Q: What does ωB97X-D3(BJ) give for a reaction intermediate of TaCl₅ + AlH₃ → TaHCl₄ + AlH₂Cl (ligand exchange, gas phase) (spin multiplicity 1, containing both the breaking and the forming bonds)?
A: The Ta-Cl distance (bond that the reaction breaks) is 2.55 Å, the Ta-Cl Mayer bond order (bond that the reaction breaks) is 0.54, the Al-H distance (bond that the reaction breaks) is 1.71 Å, the Al-H Mayer bond order (bond that the reaction breaks) is 0.39, the Ta-H distance (bond that the reaction forms) is 1.89 Å and the Ta-H Mayer bond order (bond that the reaction forms) is 0.51.